First-principles data

| Compound | Symmetry | Functional | Remark | Result |
|---|---|---|---|---|
| TaNbO2I6 | Cm | r2SCAN+D3(BJ) | doubtful: the cell and its end members may not have kept one structure | NbOI3–TaOI3 mixing energy (C2/m endmembers as reference) -0.152 meV/atom |
| ordered Si0.5Ge0.5 | No. 45 | DFT-r2SCAN | - | V/N 19.6 Å^3/atom |
| LiScTe2 | P-3m1 | DFT-HSE06 | without LO-TO splitting | top zone-centre optical mode 315 cm^-1 |
| AuAsO4 | No. 15 | DFT-HSE06 | - | calculated band gap Eg 3.69 eV |